Simulation summary

PET-OMat-S (machine-learned potential) run on hexagonal Sc6Zr2Ag in P-62m, #189 finished: average volume per atom = 23.3 A^3/atom
r2SCAN+rVV10 run on cubic TaMnCo2(110) surface in Fm-3m, #225, 4.2 Å film finished: work function φ = 4.65 eV
TM run on tetragonal Ba2ZnIn3Ga4 in P-4m2, #115 finished: electronic density of states near the Fermi level (within about 0.4 eV) = 0.326 states/eV per atom
B1WC run on Ba2BO3Br in P-3m1, Ge substituting for B, 1 in 6 finished: calculated maximum bandgap in the neighbourhood of the Fermi energy = 2.158 eV, calculated energy of the lowest unoccupied state relative to the highest occupied state = 1.844 eV, total spin moment per cell = 1 μ_B, largest single-site spin moment (m_max) = 0.291 μ_B